aqueous C3H4NS⁺ ion, singlet; ligand, in any protonation state: thiazole by ωB97M-V/SMD//B3LYP-D4 with no outer waters -> minimum donor-atom IAO partial charge -0.27 e, charge of the most positive hydrogen atom in the intrinsic atomic orbital basis 0.403 e
C6H8NO6⁻ dissolved in water, singlet, protonated at amine N and carboxyl O; ligand, in any protonation state: nitrilotriacetate by ωB97M-V/SMD//B3LYP-D4 with no outer waters -> minimum donor-atom IAO partial charge -0.75 e, charge of the most positive hydrogen atom in the intrinsic atomic orbital basis 0.438 e